- CsRb2SrBr5 in Immm, no. 71: r²SCAN+rVV10 shifted to the HSE06 gap threshold energy for direct absorption of 1 per micrometer 5.25 eV, computed offset of the absorption onset above the band gap 0.25 eV, threshold energy for direct absorption of 10 per micrometer 6.37 eV, linear absorption coefficient (direct transitions, 589 nm) 0.00 per μm, ideal solar conversion efficiency of a 0.5 micron thick PV cell without phonon-assisted absorption 0.0 %
- K3NaF6 in C2/c: r²SCAN shifted to the HSE06 gap threshold energy for direct absorption of 1 per micrometer 2.78 eV, computed offset of the absorption onset above the band gap 0.01 eV, threshold energy for direct absorption of 10 per micrometer 2.78 eV, linear absorption coefficient (direct transitions, 589 nm) 0.00 per μm, ideal solar conversion efficiency of a 0.5 micron thick PV cell without phonon-assisted absorption 5.5 %
- RbK3Cr2O8 in P-3m1, no. 164: r²SCAN shifted to the HSE06 gap threshold energy for direct absorption of 1 per micrometer 4.61 eV, computed offset of the absorption onset above the band gap 0.08 eV, threshold energy for direct absorption of 10 per micrometer 4.67 eV, linear absorption coefficient (direct transitions, 589 nm) 0.00 per μm, ideal solar conversion efficiency of a 0.5 micron thick PV cell without phonon-assisted absorption 0.0 %
- PbAlBrCl4 in C2/m, no. 12: r²SCAN shifted to the HSE06 gap with spin–orbit coupling threshold energy for direct absorption of 1 per micrometer 4.16 eV, computed offset of the absorption onset above the band gap 0.09 eV, threshold energy for direct absorption of 10 per micrometer 4.32 eV, linear absorption coefficient (direct transitions, 589 nm) 0.00 per μm, ideal solar conversion efficiency of a 0.5 micron thick PV cell without phonon-assisted absorption 0.0 %
- Na2MgCoF7 in Imma, no. 74: r²SCAN+U shifted to the HSE06 gap threshold energy for direct absorption of 1 per micrometer 4.35 eV, computed offset of the absorption onset above the band gap 0.02 eV, threshold energy for direct absorption of 10 per micrometer 5.18 eV, linear absorption coefficient (direct transitions, 589 nm) 0.00 per μm, ideal solar conversion efficiency of a 0.5 micron thick PV cell without phonon-assisted absorption 0.0 %
- C32H28Co3N6O10 in P-1, no. 2: r²SCAN+rVV10 shifted to the HSE06 gap threshold energy for direct absorption of 1 per micrometer 3.08 eV, computed offset of the absorption onset above the band gap 0.10 eV, threshold energy for direct absorption of 10 per micrometer 5.68 eV, linear absorption coefficient (direct transitions, 589 nm) 0.00 per μm, ideal solar conversion efficiency of a 0.5 micron thick PV cell without phonon-assisted absorption 2.8 %
- RbTl2InCl6 in R-3, no. 148: r²SCAN+rVV10 shifted to the HSE06 gap threshold energy for direct absorption of 1 per micrometer 5.06 eV, computed offset of the absorption onset above the band gap 0.24 eV, threshold energy for direct absorption of 10 per micrometer 5.17 eV, linear absorption coefficient (direct transitions, 589 nm) 0.00 per μm, ideal solar conversion efficiency of a 0.5 micron thick PV cell without phonon-assisted absorption 0.0 %
- Cs2USBr5 in I4mm, no. 107: r²SCAN+U shifted to the HSE06 gap threshold energy for direct absorption of 1 per micrometer 2.94 eV, computed offset of the absorption onset above the band gap 0.14 eV, threshold energy for direct absorption of 10 per micrometer 3.59 eV, linear absorption coefficient (direct transitions, 589 nm) 0.00 per μm, ideal solar conversion efficiency of a 0.5 micron thick PV cell without phonon-assisted absorption 5.2 %
- RbAgMg2F6 in P4/mmm, no. 123: r²SCAN shifted to the HSE06 gap threshold energy for direct absorption of 1 per micrometer 6.20 eV, computed offset of the absorption onset above the band gap 0.84 eV, threshold energy for direct absorption of 10 per micrometer 7.60 eV, linear absorption coefficient (direct transitions, 589 nm) 0.00 per μm, ideal solar conversion efficiency of a 0.5 micron thick PV cell without phonon-assisted absorption 0.0 %
- RbCrP2S7 in C2, no. 5: r²SCAN shifted to the HSE06 gap threshold energy for direct absorption of 1 per micrometer 3.14 eV, computed offset of the absorption onset above the band gap 0.06 eV, threshold energy for direct absorption of 10 per micrometer 3.50 eV, linear absorption coefficient (direct transitions, 589 nm) 0.00 per μm, ideal solar conversion efficiency of a 0.5 micron thick PV cell without phonon-assisted absorption 3.1 %
- C8H8N2S2 in P2_1/c, no. 14: r²SCAN+rVV10 shifted to the HSE06 gap threshold energy for direct absorption of 1 per micrometer 3.19 eV, computed offset of the absorption onset above the band gap 0.04 eV, threshold energy for direct absorption of 10 per micrometer 3.57 eV, linear absorption coefficient (direct transitions, 589 nm) 0.00 per μm, ideal solar conversion efficiency of a 0.5 micron thick PV cell without phonon-assisted absorption 2.8 %
- K8H3Br4Cl in R-3m, no. 166: r²SCAN+rVV10 shifted to the HSE06 gap threshold energy for direct absorption of 1 per micrometer 4.98 eV, computed offset of the absorption onset above the band gap 0.10 eV, threshold energy for direct absorption of 10 per micrometer 5.22 eV, linear absorption coefficient (direct transitions, 589 nm) 0.00 per μm, ideal solar conversion efficiency of a 0.5 micron thick PV cell without phonon-assisted absorption 0.0 %
- CuOs2F12 in P-1, no. 2: r²SCAN+rVV10 shifted to the HSE06 gap threshold energy for direct absorption of 1 per micrometer 3.42 eV, computed offset of the absorption onset above the band gap 0.00 eV, threshold energy for direct absorption of 10 per micrometer 3.45 eV, linear absorption coefficient (direct transitions, 589 nm) 0.00 per μm, ideal solar conversion efficiency of a 0.5 micron thick PV cell without phonon-assisted absorption 1.6 %
- kröhnkite (Na2Cu(SO4)2·2H2O): r²SCAN shifted to the HSE06 gap threshold energy for direct absorption of 1 per micrometer 4.26 eV, computed offset of the absorption onset above the band gap 0.02 eV, threshold energy for direct absorption of 10 per micrometer 5.22 eV, linear absorption coefficient (direct transitions, 589 nm) 0.00 per μm, ideal solar conversion efficiency of a 0.5 micron thick PV cell without phonon-assisted absorption 0.0 %
- CsIn2PuBr6 in P1, no. 1: r²SCAN+rVV10 shifted to the HSE06 gap threshold energy for direct absorption of 1 per micrometer 2.92 eV, computed offset of the absorption onset above the band gap 0.19 eV, threshold energy for direct absorption of 10 per micrometer 5.06 eV, linear absorption coefficient (direct transitions, 589 nm) 0.00 per μm, ideal solar conversion efficiency of a 0.5 micron thick PV cell without phonon-assisted absorption 3.5 %
- Cs2Cu2Si8O19 in P2_1/m, no. 11: r²SCAN shifted to the HSE06 gap threshold energy for direct absorption of 1 per micrometer 4.70 eV, computed offset of the absorption onset above the band gap 0.01 eV, threshold energy for direct absorption of 10 per micrometer 4.70 eV, linear absorption coefficient (direct transitions, 589 nm) 0.00 per μm, ideal solar conversion efficiency of a 0.5 micron thick PV cell without phonon-assisted absorption 0.0 %
- Na2GaCrO4 in P2/m, no. 10: r²SCAN+U shifted to the HSE06 gap threshold energy for direct absorption of 1 per micrometer 5.13 eV, computed offset of the absorption onset above the band gap 0.25 eV, threshold energy for direct absorption of 10 per micrometer 6.08 eV, linear absorption coefficient (direct transitions, 589 nm) 0.00 per μm, ideal solar conversion efficiency of a 0.5 micron thick PV cell without phonon-assisted absorption 0.0 %
- CsLiCoBr4 in P2_1/m, no. 11: r²SCAN+U+rVV10 shifted to the HSE06 gap threshold energy for direct absorption of 1 per micrometer 4.06 eV, computed offset of the absorption onset above the band gap 0.36 eV, threshold energy for direct absorption of 10 per micrometer 4.79 eV, linear absorption coefficient (direct transitions, 589 nm) 0.00 per μm, ideal solar conversion efficiency of a 0.5 micron thick PV cell without phonon-assisted absorption 0.1 %
- Zn3OF4 in Cc: r²SCAN shifted to the HSE06 gap threshold energy for direct absorption of 1 per micrometer 4.05 eV, computed offset of the absorption onset above the band gap 0.17 eV, threshold energy for direct absorption of 10 per micrometer 6.32 eV, linear absorption coefficient (direct transitions, 589 nm) 0.00 per μm, ideal solar conversion efficiency of a 0.5 micron thick PV cell without phonon-assisted absorption 0.0 %
- CsIn2NpBr6 in R3, no. 146: r²SCAN+rVV10 shifted to the HSE06 gap threshold energy for direct absorption of 1 per micrometer 3.88 eV, computed offset of the absorption onset above the band gap 0.40 eV, threshold energy for direct absorption of 10 per micrometer 4.66 eV, linear absorption coefficient (direct transitions, 589 nm) 0.00 per μm, ideal solar conversion efficiency of a 0.5 micron thick PV cell without phonon-assisted absorption 0.2 %
- C8H4Br6 in P2_1/c, no. 14: r²SCAN+rVV10 shifted to the HSE06 gap threshold energy for direct absorption of 1 per micrometer 4.30 eV, computed offset of the absorption onset above the band gap 0.20 eV, threshold energy for direct absorption of 10 per micrometer 4.41 eV, linear absorption coefficient (direct transitions, 589 nm) 0.00 per μm, ideal solar conversion efficiency of a 0.5 micron thick PV cell without phonon-assisted absorption 0.0 %
- RbCuS in Pnma: r²SCAN+rVV10 shifted to the HSE06 gap threshold energy for direct absorption of 1 per micrometer 2.95 eV, computed offset of the absorption onset above the band gap 0.00 eV, threshold energy for direct absorption of 10 per micrometer 3.17 eV, linear absorption coefficient (direct transitions, 589 nm) 0.00 per μm, ideal solar conversion efficiency of a 0.5 micron thick PV cell without phonon-assisted absorption 5.2 %
- CoFe5(PO4)6 in R3: r²SCAN+U shifted to the HSE06 gap threshold energy for direct absorption of 1 per micrometer 2.99 eV, computed offset of the absorption onset above the band gap 0.05 eV, threshold energy for direct absorption of 10 per micrometer 3.11 eV, linear absorption coefficient (direct transitions, 589 nm) 0.00 per μm, ideal solar conversion efficiency of a 0.5 micron thick PV cell without phonon-assisted absorption 4.6 %
- Rb2BaPa2O7 in I4/mmm, no. 139: r²SCAN shifted to the HSE06 gap with spin–orbit coupling threshold energy for direct absorption of 1 per micrometer 5.04 eV, computed offset of the absorption onset above the band gap 0.51 eV, threshold energy for direct absorption of 10 per micrometer 5.87 eV, linear absorption coefficient (direct transitions, 589 nm) 0.00 per μm, ideal solar conversion efficiency of a 0.5 micron thick PV cell without phonon-assisted absorption 0.0 %